mBJ predicts that MgB4 (Pnma, #62) ((001) biaxial strain, ε = +3.6%) has a calculated smallest direct gap of 0.564 eV.

hybrid DFT (HSE06) gives ordered K1.5Na0.5AuAs (Pm, #6) a calculated smallest direct gap of 1.483 eV.

DFT (r2SCAN) gives LuIn2Ga2N5 (Immm, #71) a calculated smallest direct gap of 1.142 eV.

DFT (r2SCAN) predicts that In5As3S3 (Pmm2) (+2.4% biaxial strain in the (010) plane) has a calculated smallest direct gap of 0.649 eV.

BEEF-vdW predicts that PbGeSi4N8 (I-4) has a calculated smallest direct gap of 1.892 eV.

DFT (r2SCAN) gives pyrochlore In2Si2O7 ((001) biaxial strain, ε = +1%) a calculated smallest direct gap of 2.989 eV.

PBEsol0 gives ordered Hf0.5Zr0.5S0.25Se1.75 (P3m1, #156) ((0001) biaxial strain, ε = +3%) a calculated smallest direct gap of 2.344 eV.

B3PW91 predicts that Cd2SnSe3S (Cm, #8) (ε_[001] = +1.2%, uniaxial) has a calculated smallest direct gap of 2.436 eV.